Simulation summary

When a Ta interstitial defect (Ta$_{i}$) in sapphire (Al$_{2}$O$_{3}$) (overall spin moment 0 μB when the defect charge is +3, 1 μB when it is +2, metastable arrangement when it is +2) is calculated with r²SCAN + one-dimensional multiphonon theory with HSE06 coupling (remark: one charge is never the lowest (negative U); it has rearranged away from the named sites; from an extrapolated curve; other routes probably dominate; such values missed their lab check badly, and real capture can be far faster), the direct nonradiative multiphonon electron capture cross section at T = 300 K, initial charge state +3 is 1.3e-16 cm².